First-principles data

Q: What does r2SCAN+rVV10 on rescaled rev-vdW-DF2 geometries give for Mo in place of one Si atom 3.8 Å below the Co/Si-terminated CoSi2(110) surface (remark: the same calculation in rev-vdW-DF2 missed its lab check on pure metals)?
A: The substitution energy (Mo taken from solid Mo, Si returned to solid Si) is 0.87 eV.

Task: estimate the r2SCAN+rVV10 result for a neutral Sn atom on Si's site in H-covered Si(001)-2×1, strained by −1.5% in its plane (2.29 nm² cell).
Answer: mean length of the Sn atom's bonds to the host (in the sixth atomic layer) 2.52 Å and mean length of the Sn atom's bonds to the host (in the ninth atomic layer) 2.51 Å

Q: What does PBEsol (partly with r2SCAN force constants) + T-matrix and Boltzmann transport give for beryllium on the germanium site in zinc-blende Ge0.5Si0.5 (ordered structure, -2 charge state, defect concentration 1×10²⁰ cm⁻³, electron-phonon scattering neglected) (remark: the same calculation in r2SCAN missed its lab check on dopants that give free carriers; from a small supercell, whose images affect the defect strongly; the real, disordered material conducts heat much less well)?
A: The lattice thermal conductivity at 300 K (with only the defect's mass change) is 73.8 W/(m K) and the lattice thermal conductivity at 300 K (with only the defect's force-constant change) is 88.9 W/(m K).

Task: estimate the r2SCAN+rVV10 result for a free-standing (112) slab of tetragonal (P42/nmc) ZrO2 with 8 cation layers ((a, b, c) = (3.6, 3.6, 5.2) Å for indexing, 2:1 Cl-for-O exchange on both faces, 1 O replaced per face per 37 Å² cell) (remark: not checked against measurements; it may have no barrier to the lower form; only metastable).
Answer: effective coordination number in cation layer 1 (counted from the surface, mean of both faces) 5.8, effective coordination number in cation layer 2 (counted from the surface, mean of both faces) 6.2, effective coordination number in cation layer 3 (counted from the surface, mean of both faces) 6.7 and effective coordination number in cation layer 4 (counted from the surface, mean of both faces) 6.5

Task: estimate the r2SCAN meta-GGA result for an O atom (bonded to 1 In and 2 Ga; 2.77 Å from the defect) at interstitial H (charge -1; as H on metal; nearest metals Ga at 1.6 Å, In at 2.2 Å, Ga at 3.0 Å, Zn at 3.0 Å and Ga at 3.3 Å) in amorphous oxide with a metal composition of In:Ga:Zn = 2:3:1 (remark: such values missed their lab check; a learned potential made the glass; usually not the lowest form at this charge; includes a lasting rearrangement of the glass).
Answer: quadrupole coupling C_Q of ¹⁷O 4.77 MHz and field-gradient asymmetry η 0.35

Q: What does ωB97M-V//r2SCAN+rVV10 give for the reaction Ru(tmm)(CO)3 → Ru(tmm)(CO)2* + CO (Ru(tmm)(CO)3 = tricarbonyl(trimethylenemethane)ruthenium) at a full inhibitor layer of butyltrihydroxysilane (bound by Si(nBu)(OH)3 + H* → SiC4H11O2* + H2O; 2.8 per nm²) on amorphous SiO2 film surface with an areal OH density of 4.1/nm² (surface cell area 1.45 nm²) (remark: not checked against measurements; from a constrained structure, not a true saddle; one patch of a glass that a learned potential made; the slab has a lower form)?
A: The transition-state energy (relative to the separated reactants) is 2.19 eV, the activation barrier (from the adsorbed state) is 2.96 eV and the shift of the transition-state energy by the inhibitor (inhibited less uninhibited surface, each at its best site) is 1.36 eV.

Q: What does transition-state theory on r2SCAN-D4//PBE0-D3(BJ) give for the gas-phase reaction In(NEt2) → InH + EtN=CHMe (remark: not checked against measurements; the saddle lies below the separated products)?
A: The log10 of the high-pressure rate constant in s⁻¹ (200 °C) is 1.7, the log10 of the high-pressure rate constant in s⁻¹ (300 °C) is 3.9 and the log10 of the high-pressure rate constant in s⁻¹ (400 °C) is 5.4.

Q: What does r2SCAN+rVV10 give for CH3_S defect in free-standing single-layer 2H-WS2 (remark: the same atoms are lower as another defect; not checked against measurements)?
A: The formation energy when neutral (from graphite, H2 gas and α-S) is 3.31 eV.

Q: What does HSE06 on r2SCAN geometries give for an In atom (neighbours O at 2.01, 2.04, 2.12, 2.23 and 2.31 Å; nearest metal In at 3.27 Å; 2.28 Å from the defect) at an O vacancy (charge +1; the missing O was bonded to 3 In; nearest metals In at 2.0 Å, In at 2.1 Å, In at 2.3 Å, In at 3.3 Å and Ga at 3.6 Å) in amorphous oxide with a metal composition of In:Ga:Zn = 3:1:1 (remark: not checked against measurements; a learned potential made the glass; it may ionize in a larger cell; this method's Ga and In couplings were 30 to 70% too small in two measured radicals; the isotropic part lacks core polarization; this form is never the stable one in HSE06)?
A: The isotropic ¹¹⁵In hyperfine coupling is 175 MHz, the principal ¹¹⁵In hyperfine value (smallest in size) is 169 MHz, the principal ¹¹⁵In hyperfine value (middle in size) is 170 MHz and the principal ¹¹⁵In hyperfine value (largest in size) is 186 MHz.

Task: estimate the HSE06 on r2SCAN geometries result for an O atom (bonded to 1 In, 1 Ga and 1 Zn; to 1 In, 1 Ga and 2 Zn without the defect; 3.46 Å from the defect) at interstitial H (charge -1; as a hydroxyl; nearest metals Zn at 2.4 Å, Zn at 2.5 Å, Zn at 2.7 Å, In at 3.2 Å and Ga at 3.3 Å) in low-density amorphous structure of InGaZnO4 at 5.53 grams per cubic centimetre (remark: such values missed their lab check; a learned potential made the glass; it may ionize in a larger cell; metals trap two of the electrons, and in HSE06 such forms are almost never as stable as charge +1; includes a lasting rearrangement of the glass).
Answer: quadrupole coupling C_Q of ¹⁷O -5.36 MHz

Q: What does binary-encounter-Bethe (BEB) theory on Hartree-Fock orbitals with an ωB97M-V threshold give for gaseous Si(NMe2)4 (name: tetrakis(dimethylamino)silane) (remark: not checked against measurements)?
A: The electron-impact ionization rate coefficient (Maxwellian electrons, kT = 2 eV) is 9.7e-16 m³/s, the electron-impact ionization rate coefficient (Maxwellian electrons, kT = 3 eV) is 6.7e-15 m³/s, the electron-impact ionization rate coefficient (Maxwellian electrons, kT = 5 eV) is 4.1e-14 m³/s and the electron-impact ionization rate coefficient (Maxwellian electrons, kT = 10 eV) is 2.2e-13 m³/s.

Q: What does r2SCAN+rVV10 give for the etch step (*Ge)(*Si)SiCl2 + Cl(g) → (*Si)SiCl3 + *Ge• (Cl• breaking the Si-Ge back bond, from the Si side; once the site has reacted with 1 Cl2; Ge in place of one of the site's Si neighbours) on Si(100)-(2×1), with one Cl on each dimer atom (1.18 nm² cell) (remark: includes the strain of a crowded layer)?
A: The zero-point correction to the activation barrier (from the adsorbed state) is 0.00 eV.